DFT results

DFT (r2SCAN) run on ilmenite-type TaLiO3 finished: F_vib including zero-point energy at 50 K = 68 meV atom⁻¹, F_vib including zero-point energy at 100 K = 66 meV atom⁻¹, F_vib including zero-point energy at 200 K = 57 meV atom⁻¹, F_vib including zero-point energy at 298 K = 41 meV atom⁻¹, F_vib including zero-point energy at 600 K = -45 meV atom⁻¹, F_vib including zero-point energy at 1000 K = -214 meV atom⁻¹
DFT (r2SCAN) run on YBaF5 in C2/c, monoclinic finished: F_vib including zero-point energy at 50 K = 43 meV atom⁻¹, F_vib including zero-point energy at 100 K = 40 meV atom⁻¹, F_vib including zero-point energy at 200 K = 27 meV atom⁻¹, F_vib including zero-point energy at 298 K = 4 meV atom⁻¹, F_vib including zero-point energy at 600 K = -109 meV atom⁻¹, F_vib including zero-point energy at 1000 K = -316 meV atom⁻¹
r²SCAN+rVV10 run on NpLiRbCl6 in P-31c, trigonal finished: F_vib including zero-point energy at 50 K = 25 meV atom⁻¹, F_vib including zero-point energy at 100 K = 18 meV atom⁻¹, F_vib including zero-point energy at 200 K = -9 meV atom⁻¹, F_vib including zero-point energy at 298 K = -47 meV atom⁻¹, F_vib including zero-point energy at 600 K = -206 meV atom⁻¹, F_vib including zero-point energy at 1000 K = -477 meV atom⁻¹
r²SCAN+U run on CrBiAsO6 in C2, monoclinic finished: F_vib including zero-point energy at 50 K = 71 meV atom⁻¹, F_vib including zero-point energy at 100 K = 70 meV atom⁻¹, F_vib including zero-point energy at 200 K = 61 meV atom⁻¹, F_vib including zero-point energy at 298 K = 45 meV atom⁻¹, F_vib including zero-point energy at 600 K = -38 meV atom⁻¹, F_vib including zero-point energy at 1000 K = -202 meV atom⁻¹
DFT (r2SCAN) run on Sc3GeN in P4/mbm, tetragonal finished: F_vib including zero-point energy at 50 K = 46 meV atom⁻¹, F_vib including zero-point energy at 100 K = 44 meV atom⁻¹, F_vib including zero-point energy at 200 K = 31 meV atom⁻¹, F_vib including zero-point energy at 298 K = 9 meV atom⁻¹, F_vib including zero-point energy at 600 K = -100 meV atom⁻¹, F_vib including zero-point energy at 1000 K = -302 meV atom⁻¹
DFT (r2SCAN) run on Cu3Gd3Sb4 in I-43d, cubic finished: F_vib including zero-point energy at 50 K = 22 meV atom⁻¹, F_vib including zero-point energy at 100 K = 17 meV atom⁻¹, F_vib including zero-point energy at 200 K = -8 meV atom⁻¹, F_vib including zero-point energy at 298 K = -44 meV atom⁻¹, F_vib including zero-point energy at 600 K = -199 meV atom⁻¹, F_vib including zero-point energy at 1000 K = -465 meV atom⁻¹
DFT (r2SCAN) run on CsIO3 in R3m, rhombohedral finished: F_vib including zero-point energy at 50 K = 50 meV atom⁻¹, F_vib including zero-point energy at 100 K = 45 meV atom⁻¹, F_vib including zero-point energy at 200 K = 24 meV atom⁻¹, F_vib including zero-point energy at 298 K = -6 meV atom⁻¹, F_vib including zero-point energy at 600 K = -134 meV atom⁻¹, F_vib including zero-point energy at 1000 K = -362 meV atom⁻¹
DFT (r2SCAN) run on SrCu2GeSe4 in Ama2 finished: F_vib including zero-point energy at 50 K = 25 meV atom⁻¹, F_vib including zero-point energy at 100 K = 19 meV atom⁻¹, F_vib including zero-point energy at 200 K = -5 meV atom⁻¹, F_vib including zero-point energy at 298 K = -40 meV atom⁻¹, F_vib including zero-point energy at 600 K = -191 meV atom⁻¹, F_vib including zero-point energy at 1000 K = -452 meV atom⁻¹
DFT (r2SCAN) run on V2MgO6 in C2/c, monoclinic finished: F_vib including zero-point energy at 50 K = 77 meV atom⁻¹, F_vib including zero-point energy at 100 K = 75 meV atom⁻¹, F_vib including zero-point energy at 200 K = 67 meV atom⁻¹, F_vib including zero-point energy at 298 K = 51 meV atom⁻¹, F_vib including zero-point energy at 600 K = -32 meV atom⁻¹, F_vib including zero-point energy at 1000 K = -195 meV atom⁻¹
r²SCAN+rVV10 run on Bi2Ag3K2Cs in R-3m, rhombohedral finished: F_vib including zero-point energy at 50 K = 12 meV atom⁻¹, F_vib including zero-point energy at 100 K = 2 meV atom⁻¹, F_vib including zero-point energy at 200 K = -34 meV atom⁻¹, F_vib including zero-point energy at 298 K = -83 meV atom⁻¹, F_vib including zero-point energy at 600 K = -275 meV atom⁻¹, F_vib including zero-point energy at 1000 K = -591 meV atom⁻¹
DFT (r2SCAN) run on MgNa2Cl4 in Pbam, orthorhombic finished: F_vib including zero-point energy at 50 K = 30 meV atom⁻¹, F_vib including zero-point energy at 100 K = 26 meV atom⁻¹, F_vib including zero-point energy at 200 K = 7 meV atom⁻¹, F_vib including zero-point energy at 298 K = -23 meV atom⁻¹, F_vib including zero-point energy at 600 K = -157 meV atom⁻¹, F_vib including zero-point energy at 1000 K = -396 meV atom⁻¹
r²SCAN+U run on elpasolite CrNaRb2F6 finished: F_vib including zero-point energy at 50 K = 44 meV atom⁻¹, F_vib including zero-point energy at 100 K = 41 meV atom⁻¹, F_vib including zero-point energy at 200 K = 26 meV atom⁻¹, F_vib including zero-point energy at 298 K = 1 meV atom⁻¹, F_vib including zero-point energy at 600 K = -115 meV atom⁻¹, F_vib including zero-point energy at 1000 K = -327 meV atom⁻¹
DFT (r2SCAN) run on Na4P2S6 in C2/m, monoclinic finished: F_vib including zero-point energy at 50 K = 43 meV atom⁻¹, F_vib including zero-point energy at 100 K = 40 meV atom⁻¹, F_vib including zero-point energy at 200 K = 24 meV atom⁻¹, F_vib including zero-point energy at 298 K = -2 meV atom⁻¹, F_vib including zero-point energy at 600 K = -121 meV atom⁻¹, F_vib including zero-point energy at 1000 K = -337 meV atom⁻¹
DFT (r2SCAN) run on Cu2YO4 in C2/c, monoclinic finished: F_vib including zero-point energy at 50 K = 65 meV atom⁻¹, F_vib including zero-point energy at 100 K = 64 meV atom⁻¹, F_vib including zero-point energy at 200 K = 56 meV atom⁻¹, F_vib including zero-point energy at 298 K = 41 meV atom⁻¹, F_vib including zero-point energy at 600 K = -43 meV atom⁻¹, F_vib including zero-point energy at 1000 K = -209 meV atom⁻¹
r²SCAN+U run on post-perovskite CoNaF3 finished: F_vib including zero-point energy at 50 K = 46 meV atom⁻¹, F_vib including zero-point energy at 100 K = 44 meV atom⁻¹, F_vib including zero-point energy at 200 K = 32 meV atom⁻¹, F_vib including zero-point energy at 298 K = 11 meV atom⁻¹, F_vib including zero-point energy at 600 K = -95 meV atom⁻¹, F_vib including zero-point energy at 1000 K = -293 meV atom⁻¹
r²SCAN+U run on Ga4V2O9 in P-3c1 finished: F_vib including zero-point energy at 50 K = 70 meV atom⁻¹, F_vib including zero-point energy at 100 K = 69 meV atom⁻¹, F_vib including zero-point energy at 200 K = 62 meV atom⁻¹, F_vib including zero-point energy at 298 K = 48 meV atom⁻¹, F_vib including zero-point energy at 600 K = -30 meV atom⁻¹, F_vib including zero-point energy at 1000 K = -188 meV atom⁻¹